{"formula": "TiMo", "case": "(010)-oriented slab, approximately 12 Å thick, {110} in cubic notation, with aluminum replacing the outermost titanium", "xc": "r2SCAN meta-GGA", "N(E) within ~0.2 eV of EF [states/eV per atom]": 0.888}
{"formula": "HfTi2N3", "sg": "I4/mmm, #139", "xc": "GGA-PBEsol", "N(E) within ~0.2 eV of EF [states/eV per atom]": 0.363}
{"formula": "TiSi2-type TiGe2(1 0 0)", "case": "d_slab = 7.5 Å", "xc": "PBE+rVV10L", "N(E) within ~0.2 eV of EF [states/eV per atom]": 0.840}
{"formula": "HfTaTe4", "sg": "P2/m, #10", "xc": "optB88-vdW", "N(E) within ~0.2 eV of EF [states/eV per atom]": 0.500}
{"formula": "AgCu2Sn", "sg": "Pmmn, #59", "xc": "PW91", "N(E) within ~0.2 eV of EF [states/eV per atom]": 0.252}
{"formula": "Sn2AsI", "sg": "R-3m", "case": "(11-20) surface, 8.5 Å film", "xc": "DFT-LDA", "N(E) within ~0.2 eV of EF [states/eV per atom]": 0.157}
{"formula": "VSi2", "case": "(0001) film, about 8 Å thick, with Ta for the outermost V", "xc": "GGA-PBEsol", "N(E) within ~0.2 eV of EF [states/eV per atom]": 0.728}
{"formula": "HfGe2", "case": "(001)-oriented slab, ~9 Å thick, outermost Hf replaced by Lu", "xc": "SCAN", "N(E) within ~0.2 eV of EF [states/eV per atom]": 0.450}
{"formula": "WC-type MoP", "xc": "GGA-PBEsol", "N(E) within ~0.2 eV of EF [states/eV per atom]": 0.385, "average Fermi velocity [10⁵ m/s]": 6.291}
{"formula": "L12 Ni3Fe", "xc": "GGA-PBEsol", "N(E) within ~0.2 eV of EF [states/eV per atom]": 0.724, "average Fermi velocity [10⁵ m/s]": 3.356, "spin polarization around the Fermi energy [%]": -59.13, "highest spin moment of any atom [μB]": 2.928, "expt.": "ordered moment = 2.97 μB (Cu3Au type (L1_2), for Fe, 298 K, neutron diffraction and magnetization)"}
{"formula": "NiCu4(0 0 1)", "sg": "C2/m, #12", "case": "d_slab = 10.9 Å", "xc": "r²SCAN+rVV10", "N(E) within ~0.2 eV of EF [states/eV per atom]": 0.466}
{"formula": "D022-TiGa3(1 0 0)", "case": "d_slab = 7.5 Å", "xc": "RPBE", "N(E) within ~0.2 eV of EF [states/eV per atom]": 0.722}
{"formula": "TaGe2", "case": "(0001)-oriented slab, ~11 Å thick", "xc": "GGA-PBE", "N(E) within ~0.2 eV of EF [states/eV per atom]": 0.709}
{"formula": "TiTaSi2(1 0 0)", "sg": "Immm, #71", "case": "d_slab = 5.4 Å", "xc": "PW91", "remark": "doubtful", "N(E) within ~0.2 eV of EF [states/eV per atom]": 0.847}
{"formula": "MoGeSi(1 1 0)", "sg": "C2/m, #12", "case": "d_slab = 9.0 Å", "xc": "GGA-PBEsol", "N(E) within ~0.2 eV of EF [states/eV per atom]": 0.532}
{"formula": "Hf4CN3(11-20)", "sg": "R-3m, #166", "case": "d_slab = 6.4 Å", "xc": "GGA-PBEsol", "N(E) within ~0.2 eV of EF [states/eV per atom]": 0.449}
{"formula": "TiSi", "case": "(100)-oriented slab, ~11 Å thick, outermost Ti replaced by Nb", "xc": "revPBE", "N(E) within ~0.2 eV of EF [states/eV per atom]": 0.600}
{"formula": "VTaTe4", "sg": "P2/m, #10", "xc": "PBE+D3(BJ)", "N(E) within ~0.2 eV of EF [states/eV per atom]": 0.549, "spin polarization around the Fermi energy [%]": 13.06, "highest spin moment of any atom [μB]": 1.260}
{"formula": "CoNiGeSi3(11-20)", "sg": "R3m, #160", "case": "d_slab = 3.9 Å", "xc": "DFT-LDA", "N(E) within ~0.2 eV of EF [states/eV per atom]": 0.532}
{"formula": "ordered In0.5Ga0.5Bi", "case": "(001)-oriented slab, ~15 Å thick", "xc": "GGA-PBEsol", "remark": "doubtful", "N(E) within ~0.2 eV of EF [states/eV per atom]": 0.361}
{"formula": "TlGaPAs", "sg": "P3m1, #156", "xc": "DFT-LDA", "remark": "doubtful", "N(E) within ~0.2 eV of EF [states/eV per atom]": 0.047}
{"formula": "PtNi2CuAl6", "sg": "P3m1", "case": "(11-20) surface, 6.1 Å film", "xc": "GGA-PBEsol", "remark": "doubtful", "N(E) within ~0.2 eV of EF [states/eV per atom]": 0.432}
{"formula": "NiCuAl2(1 1 0)", "sg": "P4/mmm, #123", "case": "d_slab = 8.2 Å", "xc": "GGA-PBEsol", "N(E) within ~0.2 eV of EF [states/eV per atom]": 0.366}
{"formula": "YB6", "sg": "Pm-3m", "case": "(111) surface, 11.8 Å film", "xc": "r2SCAN meta-GGA", "N(E) within ~0.2 eV of EF [states/eV per atom]": 0.096}